Simulation summary

formula & system & theory & remark & result \\
\hline
electron attachment to an isolated Co(OAc)2 molecule with dissociation into neutral Co(OAc) and the OAc⁻ anion & - & PBE0-D3(BJ)//ωB97X-D3(BJ) & not checked against measurements & 0 K thermochemical limit for the reaction 1.72 eV \\
rutile TiO2 with 1 Al_Ti and 1 H_i per 8-f.u. cell & most stable configuration found, (110)-oriented film coherently strained on MoO2, P1 symmetry, axes of the ideal rutile cell with a ≤ b, monodomain, 0 K, fixed strain & r2SCAN+rVV10 with PBEsol's Born charges and ε∞ & this method missed its lab check; undoped rutile TiO2 comes out much too soft & Tr(ε_static)/3 50.0; zero-frequency dielectric constant for E ⊥ film plane 49.9; a-axis static dielectric constant 40.3; static κ along the b axis 42.1; static dielectric constant along c 67.5 \\
CsCl-type ruthenium aluminide & Sn-on-Ru substitution & PBEsol & not checked against measurements & V_rel 8.4 Å³; dE_f/dε for biaxial strain in the (001) plane, tension positive -121 meV/%; slope of defect formation energy vs. axial tensile strain, uniaxial stress in the [100] direction -41 meV/% \\
bilayer of WSSe (Se-W-S from the bottom) on MoSSe (Se-Mo-S from the bottom) sliding from AbA BaB to AbA CbC stacking & stacking listed bottom to top, anions in uppercase, layers strained to a common in-plane lattice constant & LDA & not checked against measurements & maximum interlayer shear stress for sliding out of AbA BaB stacking 816 MPa \\